With DFT (PBEsol), we obtain for the (11-20) VNbCN surface (P3m1, no. 156) (5.8 Å slab) a D(E) averaged from about 0.2 eV below to about 0.2 eV above EF of 0.780 states/eV per atom.

Calculations on a (111) film of Au (about 12 Å thick) with vdW-DF-cx yield a D(E) averaged from about 0.2 eV below to about 0.2 eV above EF of 0.301 states/eV per atom.

Calculations on the (100) D023 HfAl3 surface (I4/mmm, no. 139) (5.9 Å slab) with DFT (PBE) yield a D(E) averaged from about 0.2 eV below to about 0.2 eV above EF of 0.608 states/eV per atom.

Calculations on the (101) LaMn2Si2 surface (I4/mmm, no. 139) (11.1 Å slab) with DFT (PBEsol) yield a D(E) averaged from about 0.2 eV below to about 0.2 eV above EF of 0.776 states/eV per atom, a DOS spin polarization near EF of -7.14 % and a largest atomic spin magnetic moment of 2.583 μB.

With DFT (PBEsol), we obtain for the (10-10) HfZr2N3 surface (P-3m1, no. 164) (8.3 Å slab) a D(E) averaged from about 0.2 eV below to about 0.2 eV above EF of 0.501 states/eV per atom.

Calculations on the (001) FeSb2 surface (Pnnm, no. 58) (6.6 Å slab) with DFT (PBE) yield a D(E) averaged from about 0.2 eV below to about 0.2 eV above EF of 0.812 states/eV per atom, a DOS spin polarization near EF of -31.04 % and a largest atomic spin magnetic moment of 2.200 μB.

Calculations on the (001) rock-salt YBi surface (15.8 Å slab) with DFT (PBE) yield a D(E) averaged from about 0.2 eV below to about 0.2 eV above EF of 0.143 states/eV per atom.

With DFT-LDA, we obtain for the (11-20) NbP surface (P-6m2, no. 187) (8.2 Å slab) a D(E) averaged from about 0.2 eV below to about 0.2 eV above EF of 0.552 states/eV per atom.

Calculations on the (100) WVO4 surface (Cmmm, no. 65) (6.6 Å slab) with DFT (PBE) yield a D(E) averaged from about 0.2 eV below to about 0.2 eV above EF of 0.295 states/eV per atom, a DOS spin polarization near EF of 48.22 % and a largest atomic spin magnetic moment of 1.004 μB.

Calculations on a (11-20)-oriented film of NiAl (≈8-Å-thick layer, film plane {110} in the underlying cubic frame, outermost Al exchanged for Ga) with DFT (PBEsol) yield a D(E) averaged from about 0.2 eV below to about 0.2 eV above EF of 0.585 states/eV per atom.

Calculations on the (001) FeB-type TiSi surface (Pnma, no. 62) (9.9 Å slab) with DFT-LDA yield a D(E) averaged from about 0.2 eV below to about 0.2 eV above EF of 0.879 states/eV per atom.

Calculations on ZrPt (Cmcm, no. 63) with PW91 yield a D(E) averaged from about 0.2 eV below to about 0.2 eV above EF of 0.436 states/eV per atom.

Calculations on FePtNi2 (P-6m2, no. 187) with DFT (PBE) yield a D(E) averaged from about 0.2 eV below to about 0.2 eV above EF of 1.056 states/eV per atom, a mean Fermi velocity ⟨vF⟩ of 2.980 10⁵ m/s, a DOS spin polarization near EF of -63.98 % and a largest atomic spin magnetic moment of 2.685 μB.

With DFT (PBEsol), we obtain for a (001) film of HfC (about 12 Å thick, with Ti for the outermost Hf) a D(E) averaged from about 0.2 eV below to about 0.2 eV above EF of 0.182 states/eV per atom.

With DFT-LDA, we obtain for Zr2TaC2N (I4/mmm, no. 139) a D(E) averaged from about 0.2 eV below to about 0.2 eV above EF of 0.289 states/eV per atom.

With DFT-LDA, we obtain for the (001) surface of alpha-MoSi2 (I4/mmm) (7.8 Å film) a D(E) averaged from about 0.2 eV below to about 0.2 eV above EF of 0.504 states/eV per atom.

Calculations on an atomically thin sheet of ZrTe2 (P-3m1, no. 164) (2-layer stack) with r2SCAN meta-GGA yield a D(E) averaged from about 0.2 eV below to about 0.2 eV above EF of 0.259 states/eV per atom.

Calculations on the (11-20) Mg2NiZnSn2 surface (R3m, no. 160) (8.7 Å slab) with DFT-LDA yield a D(E) averaged from about 0.2 eV below to about 0.2 eV above EF of 0.504 states/eV per atom.

Calculations on Au2AgPd (P-6m2, no. 187) with DFT (PBE) yield a D(E) averaged from about 0.2 eV below to about 0.2 eV above EF of 0.400 states/eV per atom and a mean Fermi velocity ⟨vF⟩ of 7.960 10⁵ m/s.

With DFT (PBE), we obtain for the (010) HfTiSi2 surface (P21/m, no. 11) (3.7 Å slab) a D(E) averaged from about 0.2 eV below to about 0.2 eV above EF of 0.715 states/eV per atom.

With DFT (PBEsol), we obtain for the (110) Fe2Ni surface (I4/mmm, no. 139) (6.9 Å slab) a D(E) averaged from about 0.2 eV below to about 0.2 eV above EF of 1.090 states/eV per atom, a DOS spin polarization near EF of -55.71 % and a largest atomic spin magnetic moment of 2.831 μB.

Calculations on an atomically thin sheet of MoReSe4 (Cm, no. 8) (2-layer stack) with rev-vdW-DF2 yield a D(E) averaged from about 0.2 eV below to about 0.2 eV above EF of 0.445 states/eV per atom.

Calculations on the (001) surface of lautite (CuAsS) (Pnma) (10.9 Å film) with DFT-LDA yield a D(E) averaged from about 0.2 eV below to about 0.2 eV above EF of 0.425 states/eV per atom.

Calculations on a sheet of VS2 (P-3m1) (2 layers) with LDA (VWN) yield a D(E) averaged from about 0.2 eV below to about 0.2 eV above EF of 0.688 states/eV per atom.